{"compound": "YScAlInN4", "space_group": "Cm", "system": "+2.4% uniaxial strain parallel to [001]", "method": "PBE", "electron effective mass m* [m₀]": 0.43}
{"compound": "NaLiAl2O4", "space_group": "C2221", "method": "optB88-vdW", "formation enthalpy [eV/atom]": -2.91}
{"compound": "magnetite (ferroferric oxide)", "system": "in the Ga3O4 lattice", "method": "PBE", "average DOS within approximately ±0.4 eV of the Fermi level [states/eV per atom]": 0.839, "near-EF spin polarization [%]": -43.21, "largest single-site spin moment (m_max) [μB]": 3.757, "lab value": "unstrained Fe3O4 (Fd-3m): ordered moment = 3.6 μB (single crystal, for Fe, 298 K, B (octahedral) site, possibly 1.2% Ti, room temperature uncertain)"}
{"compound": "Li6ZnCl8", "space_group": "Fm-3m", "system": "on the lattice of Li6CdCl8", "method": "LDA", "calculated smallest direct gap [eV]": 4.118}
{"compound": "PbGeSi2O8", "space_group": "P3m1", "method": "PBE0", "calculated smallest direct gap [eV]": 3.351}
{"compound": "cubic perovskite PTO", "system": "initial space group: Pm-3m", "method": "PBE", "formation enthalpy [eV/atom]": -2.25, "lab value": "PbTiO3 (distorted CaTiO3 type, P4mm): formation enthalpy = -286.5 kcal/mol (298 K)"}
{"compound": "lithium hexafluorophosphate (LiPF6)", "space_group": "R-3", "system": "(0001) biaxial strain, ε = +3%", "method": "PBE", "remark": "doubtful", "reciprocal of the direction-averaged inverse hole effective mass [m₀]": 5.764}
{"compound": "Bi2RuFeO6", "space_group": "R3", "method": "PBEsol", "average DOS within approximately ±0.2 eV of the Fermi level [states/eV per atom]": 0.674, "near-EF spin polarization [%]": 21.77, "largest single-site spin moment (m_max) [μB]": 3.598}
{"compound": "Y2GeSiO7", "space_group": "Cm", "system": "+0.75% uniaxial strain parallel to [001]", "method": "PBE", "a [Å]": 6.969, "length of lattice vector b [Å]": 9.123, "lattice constant c [Å]": 4.930, "D_calc [g/cc]": 4.234, "nearest-neighbor distance averaged over all atoms [Å]": 1.796, "shortest Si–neighbor distance in the first coordination shell [Å]": 1.646}
{"compound": "Nb2CN", "space_group": "R-3m", "method": "vdW-DF-cx", "calculated energy band gap [eV]": 0.00}
{"compound": "Pd2Pt3", "space_group": "R-3m", "method": "EAM (force field)", "lowest zone-center optical phonon frequency (negative if imaginary) [cm^-1]": 43.15}
{"compound": "tungsten trisulfide (WS3)", "space_group": "P6/mmm", "method": "PBE", "c33 [GPa]": 204.2, "c44 [GPa]": 20.11, "Poisson's ratio (Voigt–Reuss–Hill average)": 0.264, "polycrystalline longitudinal sound velocity [km s⁻¹]": 5.589, "speed of sound (shear waves, polycrystal) [km s⁻¹]": 3.165, "ΘD (elastic) [K]": 345.5}
{"compound": "La2MnFeO6", "space_group": "Fm-3m", "method": "PBE+U", "net magnetic moment μ [μB per atom]": 0.84}
{"compound": "NbMo3", "space_group": "Cmmm", "method": "LDA+SOC", "average DOS within approximately ±0.2 eV of the Fermi level [states/eV per atom]": 0.518, "average Fermi velocity [10⁵ m/s]": 6.976}
{"compound": "Mg6SnO7", "space_group": "R-3m", "method": "PBEsol", "reciprocal of the direction-averaged inverse hole effective mass [m₀]": 1.421}
{"compound": "TiMoN2O2", "space_group": "C2/m", "method": "LDA", "calculated smallest direct gap [eV]": 1.563}
{"compound": "In5PAs2Sb2", "space_group": "Cm", "method": "PBE", "formation enthalpy [eV/atom]": -0.17}
{"compound": "CaRh2O4", "space_group": "Fd-3m", "system": "+1.5% shear strain between [001] and [110]", "method": "PBE", "nearest-neighbor distance averaged over all atoms [Å]": 2.098, "shortest O–neighbor distance in the first coordination shell [Å]": 2.074, "d_max from O to its first coordination shell [Å]": 2.244}
{"compound": "Cs4TiGeCl12", "space_group": "R-3m", "method": "PBEsol", "bulk modulus B0 [GPa]": 11}
{"compound": "CdSn4SeTe4", "space_group": "I4mm", "method": "PBE", "average DOS within approximately ±0.2 eV of the Fermi level [states/eV per atom]": 0.114}
{"compound": "Al6N5P", "space_group": "P-6m2", "method": "r2SCAN+D3(BJ)", "calculated energy band gap [eV]": 1.70}
{"compound": "Hf2TiSiO8", "space_group": "I-4m2", "method": "AM05", "calculated energy band gap [eV]": 3.76}
{"compound": "gadolinium dodecaboride (GdB12)", "space_group": "Fm-3m", "system": "+2% [110] uniaxial strain, lateral dimensions fixed", "method": "MACE-MPA-0 (machine-learned potential)", "strain energy per atom [meV atom⁻¹]": 4.457, "σ_uniaxial (tensile > 0) [GPa]": 8.655}
{"compound": "NbMoN2", "space_group": "P-3m1", "system": "10 GPa", "method": "LDA", "mean atomic volume [Å³/atom]": 9.8}